crystal, symmetry, case, theory, remark, result
Ga interstitial in a-SiO2, -, Fermi level at mid-gap, r2SCAN meta-GGA, not checked against measurements; a learned potential made the glass, energetically favored charge state 1 e
amorphous In2O3, -, "O atom (bonded to 4 In; 3.53 Å from the defect) at interstitial H (charge -1; as H on metal; nearest metals In at 1.9 Å, In at 2.0 Å, In at 2.9 Å, In at 3.0 Å and In at 3.2 Å)", r2SCAN meta-GGA, "such values missed their lab check; a learned potential made the glass; usually not the lowest form at this charge; the sign means little, as η is near 1", C_Q(¹⁷O) 1.56 MHz; quadrupole asymmetry parameter η 0.92
Rh(110) slab with a single Zn-for-Rh substitution at 4.0 Å depth, -, -, r2SCAN+rVV10 on rescaled rev-vdW-DF2 geometries, "the same calculation in rev-vdW-DF2 missed its lab check on pure metals; run without spin, though it may be magnetic", substitution energy of Zn for Rh relative to bulk Zn and bulk Rh -0.64 eV; segregation energy ΔE_seg referenced to a like site 5.2 Å beneath the surface (negative values favour this site) -0.02 eV
"one Re atom on a perfect, vacancy-free 1H-MoSe2 ML sheet (freestanding)", -, -, r2SCAN+rVV10, not checked against measurements, cross-layer diffusion barrier from the global-minimum site 1.24 eV
amorphous SiO2 surface bearing 4.1 OH groups per nm², -, "reaction [CH3O3S]* + MoO2Cl2 → Cl* + [CH3O3S]MoO2Cl at a full inhibitor layer of methanesulfonic acid (bound by MeSO3H + OH* → CH3SO3* + H2O; 3.4 per nm²), 1.45 nm² cell, gas at 10 Pa", transition-state theory on HSE06-D3(BJ)//r2SCAN+rVV10, not checked against measurements; an unconfirmed saddle; one patch of a glass that a learned potential made; the slab has a lower form; with estimated vibrations, "log₁₀ of the net reaction rate per surface site (s⁻¹) at 250 °C, side reactions ignored -10.5; log₁₀ of the net reaction rate per surface site (s⁻¹) at 400 °C, side reactions ignored -8.2; log₁₀ of the net reaction rate per surface site (s⁻¹) at 550 °C, side reactions ignored -6.7"
NH2 adsorbate on the Mo(110) slab with a pre-existing adlayer of 2.3 Cp rings/nm², -, 1.75 nm² cell, RPBE//rev-vdW-DF2, the same calculation in rev-vdW-DF2 missed its lab check on clean surfaces, formation energy ΔEf with respect to gaseous NH3 and H2 -0.45 eV
reaction WF6* + Si* → WF5* + SiF* on the W(110) surface, -, -, harmonic transition-state theory on optB88-vdW//rev-vdW-DF2, the same calculation in rev-vdW-DF2 missed its lab check on barriers, "log10 kb (s⁻¹ per site, unit coverages) at 300 °C -10.8"
zircon-type HfSiO4, -, "oxygen divacancy, charge -1, spin 1/2, about C1 symmetry, nucleus: Si with 3 O at 1.69 to 1.70 Å, 3.02 Å from the atom with the most spin", HSE06 hybrid DFT, this charge is never the stable one; the isotropic part lacks core polarization, ²⁹Si Fermi contact term 77.2 MHz; anisotropic ²⁹Si hyperfine constant b (A∥ = a + 2b) -5.76 MHz
AlCl3F adsorbed on Al-terminated γ-TiAl(110), -, -, r2SCAN+rVV10//rev-vdW-DF2, the same calculation in rev-vdW-DF2 missed its lab check; the slab's lower magnetic state isn't used, "reaction energy to form it from solid aluminum and gaseous HCl, HF and H2 -6.86 eV"
ferroelectric NbLiO3, "R3c, No. 161", Mo interstitial defect, r2SCAN meta-GGA, the spin is unsure; a lower state may be missing; the guest may have taken a host atom's site, "local magnetic moment on the Mo atom in charge state +3, within its PAW sphere 2.23 Bohr magnetons"
bilayer of a-Al2O3 on top of a-InGaZn4O7, -, Al atom (bonded to 3 O at 1.72 to 1.77 Å and 1 F at 1.84 Å; bonded to the added F; 0.4 Å into the amorphous InGaZn4O7 from the interface) at an O vacancy with added 2 F (charge 0; 0.9 Å into the amorphous Al2O3 from the interface) in a stack, PBEsol ΔSCF on HSE06 geometries, atoms' shifts narrowly missed their lab check; one small model of the interface; the frozen core made Al's shifts 12% off in test molecules, "ΔBE (Al 2p, same atom, with defect minus without) 0.73 eV; initial-state term of ΔEB(Al 2p) relative to the same atom in the defect-free model 0.66 eV; final-state term of ΔEB(Al 2p) relative to the same atom in the defect-free model 0.07 eV"
an isolated pair of neutral He and Rb atoms, -, "lowest electronic state found, relative to the separate atoms", scalar-relativistic MP2, not checked against measurements, two-body interaction energy at 0.07 Å separation 8898.7 eV; two-body interaction energy at 0.1 Å separation 5216.6 eV; two-body interaction energy at 0.125 Å separation 3629.9 eV; two-body interaction energy at 0.15 Å separation 2635.6 eV; two-body interaction energy at 0.2 Å separation 1517.1 eV; two-body interaction energy at 0.25 Å separation 960.8 eV